With r²SCAN+rVV10, we obtain for CaSrSeS (R3m) (at T = 300 K) a phonon frequency below which 50% of the heat is carried of 69 cm-1 and a phonon frequency below which 90% of the heat is carried of 138 cm-1.
With r²SCAN+rVV10, we obtain for Cd2GeSiAs4 (I-4) (at T = 600 K) a phonon frequency below which 50% of the heat is carried of 29 cm-1 and a phonon frequency below which 90% of the heat is carried of 87 cm-1.
Calculations on MoWO4 (Cmmm) (at T = 600 K) with r²SCAN+U yield a phonon frequency below which 50% of the heat is carried of 94 cm-1 and a phonon frequency below which 90% of the heat is carried of 258 cm-1.
With DFT (r2SCAN), we obtain for BiCdS2Br (C2/m) (at 300 K) a phonon frequency below which 50% of the heat is carried of 33 cm-1 and a phonon frequency below which 90% of the heat is carried of 125 cm-1.
With r²SCAN+U, we obtain for RbAg2FeV2O8 (P-3) (at 300 K) a phonon frequency below which 50% of the heat is carried of 43 cm-1 and a phonon frequency below which 90% of the heat is carried of 213 cm-1.
With r²SCAN+U, we obtain for MnVO(PO4) (P-1) (at 600 K) a phonon frequency below which 50% of the heat is carried of 71 cm-1 and a phonon frequency below which 90% of the heat is carried of 228 cm-1.
With DFT (r2SCAN), we obtain for WZn3N4 (I-42m) (at T = 300 K) a phonon frequency below which 50% of the heat is carried of 68 cm-1 and a phonon frequency below which 90% of the heat is carried of 147 cm-1.
With DFT (r2SCAN), we obtain for MgAgAs-type SnAuHo (at T = 600 K) a phonon frequency below which 50% of the heat is carried of 45 cm-1 and a phonon frequency below which 90% of the heat is carried of 116 cm-1.
Calculations on CaV2O6 (C2/m) (at 300 K) with DFT (r2SCAN) yield a phonon frequency below which 50% of the heat is carried of 78 cm-1 and a phonon frequency below which 90% of the heat is carried of 383 cm-1.
Calculations on Mg4Se3S (Pmn21) (at T = 300 K) with r²SCAN+rVV10 yield a phonon frequency below which 50% of the heat is carried of 46 cm-1 and a phonon frequency below which 90% of the heat is carried of 102 cm-1.
With DFT (r2SCAN), we obtain for Cu2BeSiSe4 (I-42m) (at 600 K) a phonon frequency below which 50% of the heat is carried of 41 cm-1 and a phonon frequency below which 90% of the heat is carried of 104 cm-1.
Calculations on Bi2OS2 (C2/m) (at 300 K) with r²SCAN+rVV10 yield a phonon frequency below which 50% of the heat is carried of 39 cm-1 and a phonon frequency below which 90% of the heat is carried of 266 cm-1.
Calculations on LaMo3B4O12 (R32) (at T = 300 K) with r²SCAN+U yield a phonon frequency below which 50% of the heat is carried of 72 cm-1 and a phonon frequency below which 90% of the heat is carried of 190 cm-1.
Calculations on NaCl-type holmium mononitride (at T = 600 K) with DFT (r2SCAN) yield a phonon frequency below which 50% of the heat is carried of 116 cm-1 and a phonon frequency below which 90% of the heat is carried of 346 cm-1.
Calculations on YScB2O6 (R-3) (at T = 300 K) with DFT (r2SCAN) yield a phonon frequency below which 50% of the heat is carried of 84 cm-1 and a phonon frequency below which 90% of the heat is carried of 217 cm-1.
Calculations on InCdSbS (R3m) (at T = 300 K) with r²SCAN+rVV10 yield a phonon frequency below which 50% of the heat is carried of 29 cm-1 and a phonon frequency below which 90% of the heat is carried of 58 cm-1.
With r²SCAN+rVV10, we obtain for chalcopyrite silver gallium diselenide (I-42d) (at T = 300 K) a phonon frequency below which 50% of the heat is carried of 38 cm-1 and a phonon frequency below which 90% of the heat is carried of 104 cm-1.
With DFT (r2SCAN), we obtain for Sc2YN3 (P-3m1) (at T = 600 K) a phonon frequency below which 50% of the heat is carried of 119 cm-1 and a phonon frequency below which 90% of the heat is carried of 372 cm-1.
With r²SCAN+U, we obtain for SnNiTeO6 (P-31c) (at T = 300 K) a phonon frequency below which 50% of the heat is carried of 80 cm-1 and a phonon frequency below which 90% of the heat is carried of 179 cm-1.
Calculations on BaCu(TeO3)2 (C2/c) (at 600 K) with DFT (r2SCAN) yield a phonon frequency below which 50% of the heat is carried of 40 cm-1 and a phonon frequency below which 90% of the heat is carried of 221 cm-1.
With r²SCAN+rVV10, we obtain for CuCa2O2Br2 (I4/mmm) (at T = 300 K) a phonon frequency below which 50% of the heat is carried of 66 cm-1 and a phonon frequency below which 90% of the heat is carried of 285 cm-1.
Calculations on Er(SeO3)Cl (Pnma) (at 300 K) with DFT (r2SCAN) yield a phonon frequency below which 50% of the heat is carried of 45 cm-1 and a phonon frequency below which 90% of the heat is carried of 144 cm-1.
With DFT (r2SCAN), we obtain for Li14P2O3N6 (P-3) (at T = 300 K) a phonon frequency below which 50% of the heat is carried of 114 cm-1 and a phonon frequency below which 90% of the heat is carried of 217 cm-1.
Calculations on LiBiPd2O4 (P4/nmm) (at 600 K) with DFT (r2SCAN) yield a phonon frequency below which 50% of the heat is carried of 42 cm-1 and a phonon frequency below which 90% of the heat is carried of 147 cm-1.
Calculations on K2MgF4 (I4/mmm) (at 300 K) with DFT (r2SCAN) yield a phonon frequency below which 50% of the heat is carried of 84 cm-1 and a phonon frequency below which 90% of the heat is carried of 356 cm-1.
With DFT (r2SCAN), we obtain for ν-dysprosium borate (at T = 300 K) a phonon frequency below which 50% of the heat is carried of 61 cm-1 and a phonon frequency below which 90% of the heat is carried of 171 cm-1.
With r²SCAN+U, we obtain for Y2CoGeO6 (P21/c) (at 600 K) a phonon frequency below which 50% of the heat is carried of 74 cm-1 and a phonon frequency below which 90% of the heat is carried of 235 cm-1.
With r²SCAN+rVV10, we obtain for MgGeO3 (P21/m) (at 600 K) a phonon frequency below which 50% of the heat is carried of 108 cm-1 and a phonon frequency below which 90% of the heat is carried of 284 cm-1.
With DFT (r2SCAN), we obtain for GaAl7O12 (R-3) (at 600 K) a phonon frequency below which 50% of the heat is carried of 101 cm-1 and a phonon frequency below which 90% of the heat is carried of 393 cm-1.
With r²SCAN+rVV10, we obtain for PrTeCl (P4/nmm) (at T = 300 K) a phonon frequency below which 50% of the heat is carried of 68 cm-1 and a phonon frequency below which 90% of the heat is carried of 182 cm-1.
Calculations on Au3Tb3Sb4 (I-43d) (at T = 600 K) with DFT (r2SCAN) yield a phonon frequency below which 50% of the heat is carried of 24 cm-1 and a phonon frequency below which 90% of the heat is carried of 66 cm-1.
With DFT (r2SCAN), we obtain for gallium monoxide (GaO) (Imm2) (at T = 300 K) a phonon frequency below which 50% of the heat is carried of 74 cm-1 and a phonon frequency below which 90% of the heat is carried of 167 cm-1.